Calculated properties

formula	case	method	remark	electronic energy difference (singlet minus triplet) [eV]
gaseous Nb(O)Me2⁻	triplet, anion of: dimethyloxoniobium	B2GP-PLYP-D3(BJ)//ωB97X-D3(BJ)	a ground state's spin is unsure	-0.05
gaseous Sb(vinyl)	name: vinylantimony	r2SCAN-D4//ωB97X-D3(BJ)	the singlet is spin-contaminated, so the true gap is probably about twice this	0.26
gaseous Sb(SH)	name: (sulfanyl)antimony	PBE0-D3(BJ)//ωB97X-D3(BJ)	the singlet is spin-contaminated, so the true gap is probably about twice this	0.22
gaseous PtF⁺	triplet, cation of: platinum monofluoride	ωB97M-V//ωB97X-D3(BJ)	the singlet is spin-contaminated, so the true gap may differ much; a ground state's spin is unsure	0.10